Computed values

* Ba₂PbTi₄SnO₁₂ in Pmm2: DD-r²SCANH with spin-orbit coupling computed electronic band gap 3.12 eV
* ScTiN₂ in I4₁/amd, spin-orbit: if heavy: anisotropic Eliashberg theory in r²SCAN anisotropic Eliashberg T_c (r2SCAN, with any spin-orbit correction) 5.4 K